Calculated properties

| compound | symmetry | case | functional | remark | result |
|---|---|---|---|---|---|
| acac/Mo(321) | - | 1.11 nm² cell, acac: acetylacetonate | rev-vdW-DF2 | at best metastable in rev-vdW-DF2; a forced packing, past saturation | work function at a coverage of 5.4 per nm² 3.73 eV; layer-averaged Bader charge of the adsorbates at a surface density of 5.4 nm⁻² -0.78 e |
| an adlayer of atomic Cl on Al/Rh-terminated RhAl(110) | - | 1.01 nm² cell | rev-vdW-DF2 | at best metastable in rev-vdW-DF2 | work function at a coverage of 10.9 per nm² 5.81 eV; layer-averaged Bader charge of the adsorbates at a surface density of 10.9 nm⁻² -0.61 e |
| AlIr | No. 221 | freestanding 1.06 nm (110) film, thickness: 5 atomic layers, adsorbate: O (ordered, top side only), coverage: 7.9 atoms/nm² | PBEsol on rescaled r2SCAN geometries | this method missed its lab check on elements' work functions | electron work function W, mean of the top and bottom sides 5.48 eV |
| Cu(110) at zero adsorbate coverage | - | 0.72 nm² surface cell | rev-vdW-DF2//r2SCAN+rVV10 | - | electron work function 4.73 eV |
| Ru(0001) surface carrying 5.3 adsorbed nitrogen atoms per nm², with no termination before adsorption | - | 0.76 nm² surface cell | RPBE//r2SCAN+rVV10 | r2SCAN+rVV10 missed its lab check on level shifts | electron work function 5.22 eV; work-function difference, modified minus unmodified surface 0.42 eV |
| CH3 adlayer on Si-terminated NiSi2(111) | - | surface cell area 1.15 nm² | rev-vdW-DF2 | the surface itself rearranges | work function at a coverage of 8.7 per nm² 3.88 eV; layer-averaged Bader charge of the adsorbates at a surface density of 8.7 nm⁻² -0.64 e; work function at a coverage of 9.5 per nm² 3.86 eV; layer-averaged Bader charge of the adsorbates at a surface density of 9.5 nm⁻² -0.64 e |
| adlayer of Cp on Mo/N-terminated β-Mo2N(001) | - | surface cell area 1.08 nm² | rev-vdW-DF2 | a forced packing, past saturation; the program warned about an electronic state | work function at a coverage of 5.6 per nm² 4.05 eV; layer-averaged Bader charge of the adsorbates at a surface density of 5.6 nm⁻² -0.48 e |
| pseudomorphic magnesium on a bare TaC (100) surface | - | 3-ML overlayer | r2SCAN+rVV10 | - | electron work function 3.70 eV; nearest-neighbor distance from the first layer to substrate C 2.23 angstrom; absolute value of the Hirshfeld-projected spin moment per atom, top layer 0.00 μB |
| Ir(111) surface carrying 3.9 adsorbed iodine atoms per nm², with no termination before adsorption | - | 0.76 nm² surface cell | r2SCAN+rVV10 | this method missed its lab check on level shifts | electron work function 4.19 eV; work-function difference, modified minus unmodified surface -1.46 eV |
| Ru2Si | No. 62 | freestanding 0.4 nm (010) film, 2 ML thick | PBEsol on rescaled r2SCAN geometries | this method missed its lab check on elements' work functions | Φ 4.80 eV |
| initially unpassivated RuAl(110) with sulfur adsorbed to an areal density of 4.0 atoms/nm² | - | 1.00 nm² surface cell | r2SCAN+rVV10 | r2SCAN+rVV10's magnetism here may be an artefact; this method missed its lab check on level shifts | electron work function 5.22 eV; work-function difference, modified minus unmodified surface 0.39 eV |
| Al(110) surface carrying 6.7 adsorbed iodine atoms per nm², with no termination before adsorption | - | 0.90 nm² surface cell | RPBE//r2SCAN+rVV10 | r2SCAN+rVV10 missed its lab check on level shifts | electron work function 4.62 eV; work-function difference, modified minus unmodified surface 0.59 eV |
| Si-terminated ZrSi2(021) surface with an adsorbed layer of atomic zirconium (lattice constants c < a < b) | - | surface cell area 0.92 nm² | rev-vdW-DF2 | the surface itself rearranges; may be far too high, as forms that rebuild the surface were set aside | work function at a coverage of 14.2 per nm² 3.49 eV; layer-averaged Bader charge of the adsorbates at a surface density of 14.2 nm⁻² 0.40 e |
| tungsten (110) surface with adsorbed CH3 | - | surface cell area 1.14 nm² | rev-vdW-DF2 | at best metastable in rev-vdW-DF2; a forced packing, past saturation | work function at a coverage of 14.1 per nm² 4.01 eV; layer-averaged Bader charge of the adsorbates at a surface density of 14.1 nm⁻² -0.46 e |
| pseudomorphic Ru overlayer on V(100) | - | 2-ML overlayer | r2SCAN+rVV10 | the slab's magnetism may be an artefact | electron work function 4.75 eV; nearest-neighbour distance between first-layer atoms and substrate V atoms 2.55 angstrom; q_Bader per atom (first layer) -0.63 e; absolute value of the Hirshfeld-projected spin moment per atom, top layer 1.48 μB; d-band center (εd) of the topmost layer relative to EF -1.20 eV |
| O(ad) layer on Sc/Si-terminated ScSi(010) (cell edges c < a < b) | - | surface cell area 1.16 nm² | rev-vdW-DF2 | the surface itself rearranges; the program warned about an electronic state | work function at a coverage of 14.6 per nm² 4.59 eV; layer-averaged Bader charge of the adsorbates at a surface density of 14.6 nm⁻² -1.45 e |
| an adlayer of NH on Al/Co-terminated CoAl(110) | - | 0.91 nm² cell | rev-vdW-DF2 | the surface itself rearranges | work function at a coverage of 13.2 per nm² 2.85 eV; layer-averaged Bader charge of the adsorbates at a surface density of 13.2 nm⁻² -1.17 e |
| an adlayer of atomic O on Rh(111) | - | 1.01 nm² cell | rev-vdW-DF2 | - | work function at a coverage of 1.0 per nm² 5.55 eV; layer-averaged Bader charge of the adsorbates at a surface density of 1.0 nm⁻² -0.74 e; work function at a coverage of 4.0 per nm² 5.92 eV; layer-averaged Bader charge of the adsorbates at a surface density of 4.0 nm⁻² -0.73 e; work function at a coverage of 6.0 per nm² 6.18 eV; layer-averaged Bader charge of the adsorbates at a surface density of 6.0 nm⁻² -0.72 e |
| CH adlayer on the Mo/Si-terminated (110) surface of tetragonal MoSi2 | - | surface cell area 1.25 nm² | rev-vdW-DF2 | the surface itself rearranges; may be far too high, as forms that rebuild the surface were set aside | work function at a coverage of 9.6 per nm² 4.04 eV; layer-averaged Bader charge of the adsorbates at a surface density of 9.6 nm⁻² -1.54 e |
| pseudomorphically strained Au thin film on an adsorbate-free W-terminated WC(0001) substrate | - | 1 ML film | r2SCAN+rVV10 | - | electron work function 5.43 eV; nearest-neighbor distance from the first layer to substrate W 2.82 angstrom; q_Bader per atom (first layer) -0.36 e; absolute value of the Hirshfeld-projected spin moment per atom, top layer 0.00 μB; d-band center (εd) of the topmost layer relative to EF -4.05 eV |
| Si adlayer on δ-Ni2Si (100) with Ni termination, indexed with b < a < c | - | surface cell area 1.05 nm² | rev-vdW-DF2 | - | work function at a coverage of 15.3 per nm² 4.84 eV; layer-averaged Bader charge of the adsorbates at a surface density of 15.3 nm⁻² 0.14 e |
| lone Mn atom on free-standing graphene with a single C vacancy, strained by +2% biaxially | - | as-landed position, N_sheet = 71 with PBC | r2SCAN+rVV10 | - | WF, atom side 4.06 eV |
| SiCl adlayer on the Si-terminated TiSi(210) surface (b < c < a) | - | surface cell area 0.97 nm² | rev-vdW-DF2 | lies above a mixture of thinner and denser layers in rev-vdW-DF2 | work function at a coverage of 3.1 per nm² 4.83 eV; layer-averaged Bader charge of the adsorbates at a surface density of 3.1 nm⁻² -0.32 e |
| pseudomorphic W overlayer on Os(0001) | - | 2-ML overlayer | r2SCAN+rVV10 | - | electron work function 5.46 eV; nearest-neighbor distance from the first layer to substrate Os 2.73 angstrom; q_Bader per atom (first layer) 0.36 e; absolute value of the Hirshfeld-projected spin moment per atom, top layer 0.00 μB; d-band center (εd) of the topmost layer relative to EF 0.20 eV |
| pseudomorphic Ni overlayer on Mo(100) | - | 2-ML overlayer | r2SCAN+rVV10 | the slab's magnetism may be an artefact | electron work function 4.10 eV; nearest-neighbor distance from the first layer to substrate Mo 2.53 angstrom; q_Bader per atom (first layer) -0.36 e; absolute value of the Hirshfeld-projected spin moment per atom, top layer 0.01 μB; d-band center (εd) of the topmost layer relative to EF -1.24 eV |
| pseudomorphic Cu overlayer on Rh(111) | - | 2-ML overlayer | r2SCAN+rVV10 | the slab's magnetism may be an artefact | electron work function 4.56 eV; nearest-neighbor distance from the first layer to substrate Rh 2.61 angstrom; q_Bader per atom (first layer) 0.11 e; absolute value of the Hirshfeld-projected spin moment per atom, top layer 0.00 μB; d-band center (εd) of the topmost layer relative to EF -2.38 eV |
| AlTi | No. 123 | freestanding 0.61 nm (001) film, 3-atomic-layer film, symmetric Al termination, indexed in the four-atom cell setting | PBEsol on rescaled r2SCAN geometries | this method missed its lab check on elements' work functions | Φ 4.07 eV |
| TaAs | I41md | free-standing 0.6 nm diameter [110] nanowire, 8 atoms per repeat, as Ta4As4 | RPBE on rescaled r2SCAN geometries | this method missed its lab check on elements' work functions; partly reconstructed from the ideal cut | Φ 4.22 eV |
| Os | No. 194 | isolated [2-1-10] nanowire with a diameter of 0.81 nm, made, 10 atoms in one repeat length | RPBE on rescaled r2SCAN geometries | this method missed its lab check on elements' work functions | Φ 4.86 eV |
| one Mo atom adsorbed on 4% biaxially tensile-strained free-standing pristine graphene | - | as-landed position, N_sheet = 72 with PBC | r2SCAN+rVV10 | - | WF, atom side 4.23 eV |
| an adlayer of CO on Si-terminated PtSi(011) (axes b < a < c) | - | 1.58 nm² cell | rev-vdW-DF2 | the surface itself rearranges; at best metastable in rev-vdW-DF2 | work function at a coverage of 7.6 per nm² 5.07 eV; layer-averaged Bader charge of the adsorbates at a surface density of 7.6 nm⁻² -0.39 e; work function at a coverage of 10.8 per nm² 5.32 eV; layer-averaged Bader charge of the adsorbates at a surface density of 10.8 nm⁻² -0.46 e |
| an adlayer of atomic F on Al/Ni-terminated NiAl(110) | - | 0.94 nm² cell | rev-vdW-DF2 | the surface itself rearranges; at best metastable in rev-vdW-DF2 | work function at a coverage of 12.8 per nm² 5.19 eV; layer-averaged Bader charge of the adsorbates at a surface density of 12.8 nm⁻² -0.90 e |